Simulation summary

r2SCAN run on Ir (space group No. 225), substitutional Ag on the Ir site at the (111) intrinsic stacking fault finished: Q_Bader(Ag), site nearest the fault plane = 0.20 e, shortest interatomic distance from Ag at the site adjacent to the fault plane (closest site) = 2.757 Å, silver Bader net charge away from the fault (bulk-like site) = 0.20 e, shortest interatomic distance to Ag at a site far from the fault = 2.755 Å, relaxation volume at a bulk-like site far from the fault plane = 2.3 Å^3